{"compound": "Mg2Ni2Ge3", "space_group": "C2/m", "method": "r2SCAN", "shear modulus [GPa]": 43.0, "Young's modulus [GPa]": 113, "Poisson's ratio": 0.31, "ρ [g cm⁻³]": 5.93, "B [GPa]": 98.8, "A^U": 0.55}
{"compound": "HfTe4", "space_group": "P4/mcc", "method": "r2SCAN+rVV10", "shear modulus [GPa]": 25.2, "Young's modulus [GPa]": 60.1, "Poisson's ratio": 0.19, "ρ [g cm⁻³]": 7.31, "B [GPa]": 32.2, "A^U": 0.73}